Simulation summary

Formula  Symmetry  Theory  Remark  Result
Ga4Pd5Sr2  Fmmm, orthorhombic  DFT-r2SCAN  -  imaginary part of the dielectric constant due to interband transitions at 3 eV 6.3; imaginary part of the dielectric constant due to interband transitions at 5 eV 4.9
AlInCa2S5  Cmc21, orthorhombic  r2SCAN shifted to the HSE06 gap  -  index of refraction along a at a wavelength of 589 nm 2.47; refractive index at 589 nm for light polarized along b 2.46; index of refraction along c at a wavelength of 589 nm 2.48
Ga3RhSc3  C2/m, monoclinic  DFT-r2SCAN  -  width of the hyperbolic region 0.00 eV; mean interband ε″ (800–2500 nm) 37
NpK2Br4Cl2  C2/m, monoclinic  DFT-HSE06  -  calculated smallest direct band-gap energy Eg,dir 3.37 eV
VSe2  C2/m, monoclinic  r2SCAN+rVV10  -  L* (CIELAB colour) 70; redness (a*) 0.00; colour coordinate b* 12; CIELAB chroma 12
SnTiY2O7  Imma, orthorhombic  DFT-r2SCAN  -  Vzz at the Ti nucleus 4.49 ×10²¹ V/m²; Ti quadrupolar asymmetry parameter ηQ 0.15; magnitude of the Ti quadrupole coupling constant 26.8 MHz; Ti NQR frequency ν_NQR (highest line) 5.73 MHz; Vzz at the Sn nucleus 9.50 ×10²¹ V/m²; Sn quadrupolar asymmetry parameter ηQ 0.08
ZnEuNa2Sb2  Pmc21, orthorhombic  r2SCAN+rVV10  -  dNN(Zn–Sb) 2.74 angstrom; dNN(Na–Sb) 3.06 angstrom; dNN(Eu–Sb) 3.23 angstrom
AgY2Si  Amm2, orthorhombic  DFT-r2SCAN  metallic, and in good metals electrons carry most of the heat  carrier thermal conductivity at 300 K according to the Wiedemann–Franz law 16 W/m-K; K/μ 1.72; speed of sound (longitudinal) 5.02 km s⁻¹; transverse speed of sound 2.87 km s⁻¹; average sound speed v_avg 3.19 km s⁻¹; θ_Debye 330 K; κ_min 0.72 W/m-K
PtCo  I41/amd, tetragonal  DFT-r2SCAN  -  unscreened free-carrier plasma energy ħω_p 6.12 eV; minimum unscreened plasma energy over polarizations 5.91 eV; plasmonic quality factor −ε1/ε2 at 633 nm 0.35; opaque-surface solar absorptance α_sol 31 %; luminous transmittance T_lum for a 10 nm thin film 17 %; width of the hyperbolic region 0.00 eV
Cr2CoSe4  C2/m, monoclinic  DFT-r2SCAN  -  modulus of rigidity 41.6 GPa; Young's modulus 103 GPa; negative ratio of transverse to axial strain 0.24; ρ 5.98 g/cm^3; bulk modulus (K) 66.8 GPa; universal elastic anisotropy index 0.56
W2FeTlO8  P-3m1, trigonal  r2SCAN+U  -  ΔHf -1.93 eV per atom
LaIr2P2  I4/mmm  DFT-r2SCAN  -  intraband plasma frequency 5.64 eV; rms Fermi velocity ⟨v_F²⟩^(1/2) 7.83 ×10⁵ m/s; product of electrical resistivity ρ and carrier mean free path λ 12.7 ×10⁻¹⁶ Ω m²; minimum plasma frequency 4.55 eV; ωp,max 6.10 eV; figure of merit ρλ along the optimal transport axis 11.8 ×10⁻¹⁶ Ω m²